First-principles data

compound & symmetry & method & result \\
\hline
Th2ZrO6 & Cm & HSE06 & theoretical band gap Eg 5.44 eV \\
HoAsS & Pnma & PBE & bulk modulus K 85 GPa \\
rhombohedral GdCr3B4O12 & - & r2SCAN+U & magnetic moment per atom 0.80 μB per atom \\
Au3Cs4I13 & Im-3, #204 & PBEsol & formation energy per atom -0.70 eV atom⁻¹ \\
CrKBr3 & Pnma, #62 & r2SCAN+rVV10 & magnetic moment per atom 0.80 μB per atom \\
FeHfP & P-62m, #189 & r2SCAN & crystal density 10.49 g cm⁻³; formation energy with respect to competing phases -17 meV per atom; cohesive energy 5.78 eV atom⁻¹; density of states at the Fermi level 0.28 per eV per atom \\
Co3HfB2 & P6/mmm, #191 & r2SCAN & crystal density 10.41 g cm⁻³; formation energy with respect to competing phases 47 meV per atom; cohesive energy 5.98 eV atom⁻¹; density of states at the Fermi level 0.33 per eV per atom \\
huntite-type CeSc3B4O12 & - & PBE & theoretical Eg^dir 0.37 eV \\
CoThSbAs & P4/nmm, #129 & PBE & crystal density 9.40 g cm⁻³; formation energy with respect to competing phases 33 meV per atom; cohesive energy 5.00 eV atom⁻¹; density of states at the Fermi level 0.43 per eV per atom \\
Au3TlSe2 & C2/m, #12 & PBEsol & magnetic moment per atom 0.00 μB per atom \\
WCoCl7 & P42/mmc, #131 & r2SCAN+rVV10 & magnetic moment per atom 0.00 μB per atom \\
Rb3CuAu2S3 & P21/m & r2SCAN+rVV10 & crystal density 4.87 g cm⁻³; cohesive energy 3.43 eV atom⁻¹ \\